{"formula": "amorphous HfO₂ with 6.7 OH/nm²", "case": "reaction O-H* + GaCl3 → O-GaCl2* + HCl, at a gas pressure of 10 Pa, in a 1.19 nm² simulation cell", "xc": "transition-state theory on optB88-vdW//r²SCAN+rVV10", "remark": "r2SCAN+rVV10 missed its lab check on sticking probabilities; a lower path may exist; an upper limit; includes a surface proton's move; one patch of a glass that a learned potential made; the products lie above the transition state; the saddle covers only an earlier part of the step; with estimated vibrations", "Arrhenius Ea of the reaction from the adsorbed state at 250 °C [eV]": 1.12, "log10[k(250 °C)/s⁻¹] for the adsorbed precursor state reacting": 1.5}
{"formula": "bare Ru(0001)", "case": "tetrakis(dimethylamido)hafnium adsorbed on a full inhibitor layer of (diethylamino)trimethylsilane (bound by SiMe3(NEt2) → SiC7H18N* + ½ H2; 1.9 per nm²), less one molecule per cell,, 1.57 nm² cell, gas at 10 Pa", "xc": "transition-state theory on r²SCAN+rVV10", "remark": "not checked against measurements; the inhibitors move aside, over an unknown barrier; with estimated vibrations", "lg θeq for molecular adsorption at 250 °C, with no reactions considered": 0.0}
{"formula": "bare W(110)", "case": "tetrakis(dimethylamido)hafnium adsorbed on a full inhibitor layer of phenylphosphonic acid (bound by PhPO3H2 → PC6H6O3* + ½ H2; 2.0 per nm²), less one molecule per cell,, 1.48 nm² cell", "xc": "r²SCAN+rVV10", "remark": "not checked against measurements", "molecular E_ads, negative for exothermic adsorption [eV]": -2.60}
{"formula": "α-cristobalite SiO2(101) with 4.9 OCH3 per nm²", "case": "reaction HfCl4 → HfCl3* + Cl* (opening one of the surface's Si-O bonds), 1.63 nm² cell", "xc": "rev-vdW-DF2//r²SCAN+rVV10", "remark": "r2SCAN+rVV10 missed its lab check on barriers; a higher saddle may lie on the way", "activation energy Ea referenced to the adsorbed state [eV]": 1.69, "apparent activation energy relative to the separated reactants [eV]": 0.94}
{"formula": "clean Cu(111)", "case": "hydridodimethylaluminium adsorbed on a full inhibitor layer of aniline (bound by aniline → C6H6N* + ½ H2; 5.4 per nm²), less one molecule per cell,, at a gas pressure of 10 Pa, in a 1.48 nm² simulation cell", "xc": "transition-state theory on r²SCAN+rVV10", "remark": "not checked against measurements; with estimated vibrations", "lg θeq for molecular adsorption at 250 °C, with no reactions considered": -6.8}
{"formula": "bare TiN(100)", "case": "tricarbonyl(trimethylenemethane)ruthenium adsorbed on a full inhibitor layer of pentanenitrile (bound by BuCN → C5H8N* + ½ H2; 2.8 per nm²), 1.78 nm² cell", "xc": "r²SCAN+rVV10", "remark": "its electronic state is in doubt", "d(O_ads–Ti_surf), shortest [Å]": 2.32, "height of the precursor's Ru relative to the undisturbed layer's topmost non-H atom [Å]": 0.1, "net charge of the adsorbed molecule by Bader charge analysis [e]": -0.04}
{"formula": "a-Si₃N₄ surface bearing 4.3 NH₂ groups and 4.3 NH groups per nm²", "case": "reaction N-[C6H12BO2]* + Hf(NMe2)4 → N-Hf(NMe2)3* + [C6H12BO2]NMe2 (Hf(NMe2)4 = tetrakis(dimethylamido)hafnium) at a full inhibitor layer of pinacolborane (bound by HBpin + H* → BC6H12O2* + H2; 1.7 per nm²), at a gas pressure of 10 Pa, in a 1.16 nm² simulation cell", "xc": "transition-state theory on optB88-vdW//r²SCAN+rVV10", "remark": "not checked against measurements; its edge-sharing tetrahedra may be unusually reactive; one patch of a glass that a learned potential made; the slab has a lower form; with estimated vibrations", "log10 of the site-normalised net rate (s⁻¹) at 150 °C, parallel reactions not considered": -20.6, "log10 of the site-normalised net rate (s⁻¹) at 250 °C, parallel reactions not considered": -18.3, "log10 of the site-normalised net rate (s⁻¹) at 350 °C, parallel reactions not considered": -16.7}